First-principles data

AuCu3-type In3Sc, -1.2% [111] uniaxial strain by DFT (LDA) (remark: doubtful) -> density of states within about 0.2 eV of the Fermi energy 0.512 states/eV per atom, mean magnitude of the group velocity on the Fermi surface 5.693 10⁵ m/s
ordered Mg0.75Zn0.25Te0.875Se0.125 (No. 44), (001) in-plane biaxial strain of -2.25%, no out-of-plane cell relaxation by HSE06@PBE -> computed bandgap 0.99 eV
Ca2GdTaO6 (P21/c) by PBE+U -> total magnetic moment per atom 0.70 Bohr magnetons per atom
niobium carbide (NbC) (No. 194) by DFT-PBEsol -> density of states within about 0.2 eV of the Fermi energy 0.481 states/eV per atom